Computed values

Within r2SCAN ΔSCF on r2SCAN+rVV10 geometries, a surface Co atom (bonded to 9 Co, and to I and Hf of the adsorbate; level with the adsorbate-free surface's top heavy atom; one of 2 alike) beside intact adsorbed HfI4 on clean Co(0001) (coverage 1.19 per nm²) (remark: its lab check passed, but had no case like this; about the mean of a spin-split line) is found to have a cobalt 2p3/2 core-electron binding energy shift (ΔCEBE) from the same level in the substrate of -0.11 eV, an initial-state contribution to the Co 2p3/2 core-level shift relative to the substrate peak of -0.13 eV and a Co 2p3/2 core-level shift from the substrate line (final-state part only) of 0.02 eV.
polar orthorhombic (Pca21) HfO2 with Y on 6.25% of the cation sites and Ta on 6.25% of the cation sites ((001) film at 0% biaxial strain, one quasi-random Hf28Y2Ta2O64 cell, uniform polarization reversal with oxygen crossing the cation planes, through Pbcm) was studied in LDA (remark: not checked against measurements), where its transition-state energy for polarization switching, relative to the initial polar state equals 161.2 meV per formula unit, its energy difference between the reversed and initial states at fixed dopant positions equals 0.0 meV per formula unit and its half of the polarisation reversal 2P_s along the c-axis equals 67.5 μC/cm2.